We ran DFT-r2SCAN on a Zn atom (bonded to 4 O; 3.90 Å from the defect) at an O vacancy (charge 0; the missing O was bonded to 2 In and 1 Zn; nearest metals Zn at 1.7 Å, In at 1.9 Å, In at 2.4 Å, Zn at 2.9 Å and Zn at 3.1 Å) in InGaZnO4 quenched into the amorphous state at 270 K ps⁻¹ (remark: not checked against measurements; a learned potential made the glass; with the core hole its sign may differ) and found that its Zn 1s XPS binding energy shift (initial-state approximation) referenced to the mean of all Zn sites in the defect-free film is 0.36 eV and its defect-induced initial-state shift in the Zn 1s binding energy of the same atom is 0.28 eV.